Computed values

the aqueous [Bi(NH3)4(H2O)4]³⁺ ion (distorted dodecahedral, singlet) was studied in B3LYP-D4/C-PCM with no outer waters, where its largest harmonic vibrational wave number ν̃ equals 3848 cm⁻¹.
aqueous [Co(NH3)3(H2O)3]³⁺ (octahedral, singlet) was studied in B3LYP-D4/C-PCM with no outer waters (remark: a species may have a lower form), where its largest harmonic vibrational wave number ν̃ equals 3779 cm⁻¹.
Within B3LYP-D4/C-PCM with no outer waters, aqueous [Si(C6H5O2)(OH)3] (tetrahedral, singlet, ligand bound by 1 phenolic O, protonated at phenolic O; ligand, in any protonation state: catecholate) is found to have a largest harmonic vibrational wave number ν̃ of 3816 cm⁻¹.
VOCl(OH)(H2O)3⁺ (aq) (distorted octahedral, S = 0) was studied in B3LYP-D4/C-PCM with no outer waters, where its largest harmonic vibrational wave number ν̃ equals 3823 cm⁻¹.
Within B3LYP-D4/C-PCM with no outer waters, the aqueous species InF4(H2O)2⁻ (S = 0 state in an octahedral environment) is found to have a largest harmonic vibrational wave number ν̃ of 3816 cm⁻¹.
[TiF(H2O)5]²⁺(aq) (spin-1/2 octahedral complex) was studied in B3LYP-D4/C-PCM with no outer waters, where its largest harmonic vibrational wave number ν̃ equals 3818 cm⁻¹.
Within B3LYP-D4/C-PCM with no outer waters, [Ti(C4H5NO4)(OH)2(H2O)]⁰(aq) (distorted octahedral, singlet, ligand bound by 1 amine N and 2 carboxyl O; ligand, in any protonation state: iminodiacetate) is found to have a largest harmonic vibrational wave number ν̃ of 3822 cm⁻¹.
[Ge(H2O)4]²⁺(aq) (distorted seesaw, singlet) was studied in B3LYP-D4/C-PCM with no outer waters, where its largest harmonic vibrational wave number ν̃ equals 3798 cm⁻¹.
aqueous [Hf(OH)(H2O)7]³⁺ (dodecahedral, singlet) was studied in B3LYP-D4/C-PCM with no outer waters, where its largest harmonic vibrational wave number ν̃ equals 3821 cm⁻¹.
Within B3LYP-D4/C-PCM with no outer waters, Fe(C2H4NO2)(OH)(H2O)3⁺ (aq) (octahedral, sextet, ligand bound by 1 amine N and 1 carboxyl O; ligand, in any protonation state: glycinate) is found to have a largest harmonic vibrational wave number ν̃ of 3816 cm⁻¹.
Within B3LYP-D4/C-PCM with no outer waters, the aqueous species Bi(OH)4⁻ (singlet, see-saw structure) is found to have a largest harmonic vibrational wave number ν̃ of 3785 cm⁻¹.
Within B3LYP-D4/C-PCM with no outer waters, aqueous [CoCl3(H2O)3] (octahedral, singlet) is found to have a largest harmonic vibrational wave number ν̃ of 3782 cm⁻¹.